Simulation summary

gas-phase dissociative ionization e⁻ + SeCl(OEt) → Se(OEt)⁺ + Cl + 2 e⁻ / ωB97M-V//ωB97X-D3(BJ) (remark: not checked against measurements) / reaction threshold energy from thermochemistry at 0 K 11.20 eV
a free-standing (101) film of 3 cation layers cut from tetragonal (P42/nmc) ZrO2, indexed on a 3.6 × 3.6 × 5.2 Å cell, bare / HSE06 on r2SCAN+rVV10 geometries (remark: not checked against measurements) / surface formation energy (mean of both faces) 1.15 J/m² / energy measured from that of the bulk P21/c monoclinic structure 638.2 meV per cation / ΔE_bulk of the parent phase relative to the m-phase (P21/c) 95.3 meV per cation / absolute vacuum-level difference between the two surfaces 0.00 eV
hexafluoroacetylacetone (enol) adsorbed on bare bixbyite Y2O3(111), coverage 0.52 per nm², reacted: split into C5HO2F6 (on Y) and H (on O), 1 O-H bond opened / r2SCAN+rVV10 (remark: not checked against measurements; other products may be lower) / adsorption energy of the reacted state relative to the gas-phase molecule (negative if exothermic) -3.97 eV
F segregated to the coincidence interface between Ir(111) and Ti(0001), solute coverage 1 atom per 1.02 nm², 16:13 coincidence cell, 13.9° rotation, Ti strained 2.7% and 2.7% / r²SCAN (remark: not checked against measurements; an idealized interface, with no sites tried inside the Ti; the interface's composition is only metastable; a lower structure may exist; a lower, rearranged form isn't counted; the conductor would break within itself first) / surface segregation energy, substitutional solute in bulk Ir to the Ir fracture surface, negative if bound -4.33 eV
amorphous phase of In-Ga-Zn-O with 1:3:6 cation stoichiometry, O atom (bonded to 1 Ga and 2 Zn; 3.68 Å from the defect) at interstitial H (charge -1; as a hydroxyl; nearest metals Zn at 2.4 Å, Zn at 2.4 Å, Zn at 2.6 Å, Ga at 2.7 Å and Ga at 2.8 Å) / LAK on r2SCAN geometries (remark: such values missed their lab check; a learned potential made the glass; metals trap two of the electrons, and in HSE06 such forms are almost never as stable as charge +1; includes a lasting rearrangement of the glass) / C_Q (e²qQ/h) of ¹⁷O 5.20 MHz
bare (0001)-oriented ruthenium surface, Al atom (bonded to 2 C, and to 3 Ru of the surface) of intact adsorbed AlHMe2, adsorption density 0.99 nm⁻² / RPBE ΔSCF on r2SCAN+rVV10 geometries (remark: its lab check passed, but had no case like this; its calibration, in a metal, may not carry over; at best metastable, as a reacted form is lower) / binding energy E_b of the aluminum 2p3/2 level with respect to the Fermi energy after calibration to one experimental line 72.42 eV
Mg-doped tetragonal (P42/nmc) ZrO₂ with Mg on 3.12% of cation sites and compensating vacancies on 1.56% of O sites, polar-phase (001) in-plane lattice, ε_∥ = -3%, this phase in its lowest-energy epitaxial orientation, single quasirandom Zr₃₁MgO₆₃ supercell / r2SCAN+rVV10 / effective coordination number (ECN) of Mg 5.2 / average first-shell bond length of Mg 2.089 Å / effective coordination number (ECN) of Zr 6.7 / average first-shell bond length of Zr 2.139 Å / effective coordination number (ECN) of O 3.4 / average first-shell bond length of O 2.138 Å
single Al atom on freestanding pristine monolayer 1T-PtSe₂ / RPBE on r2SCAN+rVV10 geometries (remark: not checked against measurements; may not be converged; a trap on the path costs more to leave) / penetration barrier through the sheet from the landing site 0.13 eV
a-InGaZnO₄ (low density, 5.24 g/cc), Ga atom (neighbours O at 1.80, 1.86 and 1.88 Å; H at 1.64 Å; nearest metal Zn at 2.98 Å; 1.64 Å from the defect) at an O vacancy holding two H (charge +2; as one H on metal and a hydroxyl; the missing O was bonded to 2 Ga and 1 Zn; nearest metals Ga at 1.7 Å, Ga at 1.9 Å, In at 4.0 Å, Ga at 4.0 Å and Zn at 4.2 Å) / r2SCAN ΔSCF (remark: not checked against measurements; a learned potential made the glass; without the cell's charged background, about 0.2 eV higher per unit of positive charge) / Ga 2p core-level binding energy shift relative to the Ga average in the defect-free film 0.14 eV
CoO(iPr-amd) adsorbed on Co(0001), iPr-amd: N,N'-diisopropylacetamidinate / RPBE//rev-vdW-DF2 (remark: the same calculation in rev-vdW-DF2 missed its lab check) / energy of formation from Co(s), CH₄(g), NH₃(g), H₂O(g) and H₂(g) 9.83 eV
NH₃ on fluorinated α-Al₂O₃(0001) with 5.1 nm⁻² terminal F and 5.1 nm⁻² bridging F, molecular adsorption, coverage 0.73 nm⁻² / ωB97M-V//r2SCAN+rVV10 (remark: not checked against measurements; a bond of the surface opens) / adsorption energy E_ads (negative = exothermic) -1.66 eV
one Sc atom on free-standing pristine monolayer 1H-WSe2 / HSE06+rVV10 on r2SCAN+rVV10 geometries (remark: not checked against measurements; assumes that the spin changes freely) / penetration barrier through the sheet from the landing site 1.42 eV
otherwise H-passivated Si(001)-(2 × 1) surface, reaction Si3H8(g) → Si3H7* + H* (dissociative adsorption) at the two atoms of one dimer (bare Si and bare Si), simulation box cross-sectional area: 2.36 nm2 / transition-state theory on HSE06-D3(BJ)//r2SCAN+rVV10 (remark: r2SCAN+rVV10 missed its lab check on barriers) / log10(k_f/s⁻¹) at 1000 °C starting from the adsorbed pre-reaction complex 11.7
O vacancy near the interface of Hf₀.₅Zr₀.₅O₂ on SiO₂ on Si(001), 2.3 Å into the amorphous SiO2 from interface 3, the second interface of SiO2 with Hf0.5Zr0.5O2, at a site bonded to 2 Si, Fermi level at the VBM of Si, against O2 molecules / r²SCAN (remark: one site in one model; includes a wider rearrangement of the stack; not converged with the cell's size; not checked against measurements) / formation energy of the defect with charge q = +2 6.60 eV
SiH3(NMe2) adsorbed on α-cristobalite SiO2(101) with 4.9 Si-CH3 per nm², molecular adsorption, coverage 0.61 nm⁻² / r2SCAN+rVV10 (remark: not checked against measurements) / adsorption energy E_ads (negative = exothermic) -0.34 eV
W (110), bare, reaction W(CO)6 → W(CO)5* + CO*, 1.13 nm² of surface per supercell / r2SCAN+rVV10 (remark: other bonds change too) / W–C separation at the saddle point for the bond that breaks 2.61 Å / lower bound for the imaginary normal-mode frequency of the first-order saddle point 59 cm^-1 / ZPE contribution to the energy of the transition state measured from the separated reactants -0.11 eV